| Formula | Space group | Case | Functional | Remark | Result |
|---|---|---|---|---|---|
| Ca4Nb2O9 | P2_1/c, no. 14 | Cl dopant on an O site (Cl_O), 4e position (0.17, 0.17, 0.55), grown under conditions most conducive to this defect | r2SCAN with HSE06 band edges | further charges may be stable | energy of formation for net charge +1 with the electron chemical potential at the VBM -2.34 eV; energy of formation for net charge 0 with the electron chemical potential at the VBM 2.05 eV |
| Mo2Ir2PtB5 | Imm2 | - | r2SCAN | - | electric field gradient Vzz at Ir 12.9 ×10²¹ V/m²; asymmetry parameter of the electric field gradient at Ir 0.78 |